Calculated properties

| Crystal | Symmetry | Case | Method | Remark | Magnetic moment [Bohr magnetons per atom] |
|---|---|---|---|---|---|
| NaRuBi2O6 | P21/c | - | HISS | not the ground state | 0.30 |
| orthorhombic FePtCu(110) | Imm2 | 8.6 Å thick | PBEsol | - | 1.08 |
| tetragonal Hf₂FePtSb₂(110) | I4̄2d | 6.6 Å thick | PBEsol+SOC | - | 0.10 |
| tetragonal Tl₂MnSnTe₄(100) | I4̄2m | 12.6 Å thick | HISS | not the ground state | 0.62 |
| MnZn2N3 | Cmc21 | (100) surface, 9.4 Å film | r²SCAN+rVV10 | not the ground state | 0.33 |
| cubic WCrFeAl(110) | F4̄3m | 6.2 Å thick | r²SCAN | - | 0.92 |
| monoclinic Fe₃PdPt₃Ni₂ | Cm | - | r²SCAN | - | 1.39 |
| hexagonal IrCo(112̄0) | P6̄m2 | 4.0 Å thick | HSE06 | - | 1.62 |
| SmCuO2 | R-3m | - | HSE06 | - | 1.25 |
| ScHfCo2 | P4/mmm | (110) surface, 4.4 Å film | PBEsol+SOC | - | 0.00 |
| NpTe | Fm-3m | - | r²SCAN | doubtful: the run may have ended in a false, metastable or unconverged electronic or spin state | 2.21 |
| tetragonal Cs₂AuMnBr₆(100) | I4/mmm | 11.6 Å thick | r²SCAN+rVV10 | - | 0.40 |
| BaIrSbO6 | P312 | (11-20) surface, 10.6 Å film | HISS | - | 0.11 |
| trigonal PdNi₂(101̄0) | P3̄m1 | 9.0 Å thick | r²SCAN | - | 0.66 |
| CoPd3 | I4/mmm | (100) surface, 3.8 Å film | HSE06 | - | 0.76 |
| orthorhombic Co₅NiPt₂ | Amm2 | - | N12 | - | 1.21 |
| B2 zirconium cobalt(110) | - | 13.3 Å thick | MVS | not the ground state | 0.30 |
| Zr2VSe6 | R-3 | sheet, 1 layer | BEEF-vdW | - | 0.12 |
| EuPdGe3 | I4mm | (100) surface, 6.6 Å film | HISS | - | 1.43 |
| rhombohedral Sr₂FeAuO₆(112̄0) | R3̄ | 8.4 Å thick | HSE06 | not the ground state | 0.30 |
| tetragonal Pb₂ZnReO₆ | I4/m | - | HSE06 | - | 0.10 |
| PrRuSi2 | P21/m | - | HISS | - | 0.51 |
| hexagonal CrRu₃(0001) | P6₃/mmc | 10.6 Å thick | r²SCAN | doubtful | 0.28 |
| MnFeSnF6 | C2 | - | HISS | - | 1.00 |
| Sr2Mn2SnO8 | C2/m | - | PBEsol | - | 0.46 |
| trigonal rubidium iron molybdate (RbFeMo₂O₈) | P3̄ | (101̄0) facet, 14.8 Å thick | PBEsol | not the ground state | 0.42 |
| tetragonal uranium dibismuthide (UBi₂) | P4/nmm | - | EV93 | not the ground state | 0.74 |
| monoclinic Mn₂Ag₂AlS₆(010) | C2/m | 10.1 Å thick | LDA | - | 0.58 |
| Ti3MnPd4 | P4/mmm | (110) surface, 4.4 Å film | r²SCAN | doubtful | 0.02 |
| tetragonal potassium tetrafluoronickelate (K₂NiF₄) | I4/mmm | (001) facet, 19.4 Å thick | sX-LDA | not the ground state | 0.29 |
| cubic NbMnFeAl(110) | F4̄3m | 6.2 Å thick | LDA | - | 0.50 |
| tetragonal Pt₅NiCu₄(110) | P4/mmm | 5.8 Å thick | HSE06 | - | 0.24 |